Calculated properties

crystal  space group  system  method  remark  result  expt.
Li8Pd5H6  I4/mmm, No. 139  (001) surface  DFT (r2SCAN)  -  γ_surf 0.32 J/m²  -
pre-perovskite lead titanate  -  -  DFT (r2SCAN)  -  density ρ 6.84 g/cm3; E_hull (compound itself excluded from the hull) 5 meV atom⁻¹; cohesive energy 5.74 eV atom⁻¹  PbTiO3 (P4mm): density = 7.9 g/cm³ (single crystal)
Si–Si dimer with H3CO– on the left atom and –Cl on the right under +1% applied strain  -  -  DFT (PBE)  -  strain and crowding energy E_strain+crowding 0.12 eV per dimer  -
ZnO (zinc oxide)  -  -  r²SCAN+rVV10  -  E_f -1.67 eV atom⁻¹  formation enthalpy = -350.46 kJ/mol (zincite, 298 K)
LiNb3O3  Pm-3m  (111) surface  DFT (r2SCAN)  -  γ_surf 1.48 J/m²  -
LaPtIn  P-62m, No. 189  (11-21) surface  learned potential, on a structure that it relaxed and DFT didn't  -  E_ads(H) (MLIP relaxation and energy) -0.48 eV; energy of adsorption of CH3 from a machine-learning force field (MLFF) at the MLFF-relaxed geometry 0.33 eV; adsorption energy difference E_ads(H) − E_ads(CH3) from MLIP relaxations -0.81 eV  -
cubic rubidium antimonide  Fm-3m, No. 225  (111) surface  r²SCAN+rVV10  -  γ_surf 0.25 J/m²  -
Ba2Pd2BBr2  I4/mmm, No. 139  -  r²SCAN+rVV10  -  cell volume per atom 25.5 A^3/atom  -
FeTiTe  F-43m  (100) surface, no spin  r²SCAN+rVV10  -  E_vac − EF 3.31 eV  -
ThCo2GaGe  I4mm, No. 107  -  DFT (r2SCAN)  -  E_hull (compound itself excluded from the hull) 25 meV atom⁻¹; DOS at EF 0.41 per eV per atom  -
SrBe2N2  I4/mcm  (001) surface, another cut  r²SCAN+rVV10  may be polar  γ_surf 2.03 J/m²  -
Pd2PtSn3  Cmcm  -  DFT (r2SCAN)  -  cell volume per atom 20.2 A^3/atom  -
CaRu3Rh3P4  P-6m2, No. 187  -  DFT (r2SCAN)  -  density ρ 8.41 g/cm3; E_hull (compound itself excluded from the hull) 13 meV atom⁻¹; cohesive energy 5.49 eV atom⁻¹; DOS at EF 0.29 per eV per atom  -
Mg3Pd5  Pbam, No. 55  (041) surface  DFT (r2SCAN)  -  E_vac − EF 4.26 eV  -
HfO2: polar orthorhombic HfO2 with 1 La, 1 O and 1 Ta added, and 2 Hf removed, in charge state −2, structure be27ce  -  -  DFT (r2SCAN)  -  energy relative to the initial configuration -0.34 eV  -
Sr3Sc2O6  I4/mmm, No. 139  -  DFT (r2SCAN)  -  E_f -3.37 eV atom⁻¹  -
Rb6Sr3P4S16  P-4, No. 81  treated as non-magnetic  r²SCAN+rVV10  -  cell volume per atom 27.5 A^3/atom  -
Si: silicon with 1 As and 2 Ga added, and 1 Si removed, structure 57c824  -  -  Ours   (PBEsol)  -  energy relative to the initial configuration -0.18 eV  -
TlY2CuSe4  R3m, No. 160  -  DFT (r2SCAN)  -  E_f -1.51 eV atom⁻¹  -
K2Cd2O3  P2_1/c, No. 14  (10-1) surface  r²SCAN+rVV10  -  γ_surf 0.61 J/m²  -
ThCo2GeAs  I4mm, No. 107  (001) surface  RPBE  on the Th side of (001), nearest to Ge and Th  DFT-RPBE N2 dissociation barrier starting from the gas-phase molecule 0.35 eV; activation barrier Ea for N2(ads) dissociation calculated with the RPBE functional 0.90 eV; RPBE energy of the N2 dissociation transition state relative to the gas-phase molecule and clean surface 0.35 eV  -
Mg2CuIn2  I4/mmm, No. 139  -  DFT (r2SCAN)  -  E_f -0.06 eV atom⁻¹  -
SiO2: α-quartz with 1 Al, 1 C and 3 H added, and 2 Si removed, in charge state −1, structure bd6012  -  -  Ours   (PBEsol)  -  energy relative to the initial configuration -0.04 eV  -
zinc-doped GaAs with a dopant concentration of 10^19.15 cm⁻³, grown at 850 °C and anion share 0.55  -  -  HSE (33% exact exchange) with PBEsol spin-orbit shift  -  acceptor ionization energy 0.0236 eV  -